{"formula": "clean GaAs(001)-c(4×4)α", "case": "reaction P2(g) → P2* (adsorption of a growth species), 1.28 nm² cell", "xc": "rev-vdW-DF2//r2SCAN+rVV10", "remark": "not checked against measurements", "energy change on adsorption ΔE [eV]": -1.04}
{"formula": "a-InGaZnO4 with OH coverage of 6.9 nm⁻²", "case": "Si atom (in Cl2HOSi; bonded to O and 2 Cl, and to O of the surface) of the adsorbed product of the step O-SiCl3* + H2O → O-SiCl2(OH)* + HCl (earlier: SiCl4 binds at O-H and loses Cl as HCl), areal coverage of 0.86 per square nanometer", "xc": "HSE06 ΔSCF on r2SCAN+rVV10 geometries", "remark": "its lab check passed, but had no case like this; one small patch, and a learned potential made the glass; the surface is metastable, as it has a lower form; the product may have lower forms", "BE(Si 2p3/2) relative to E_vac of the surface prior to adsorption (single-line experimental calibration) [eV]": 107.69}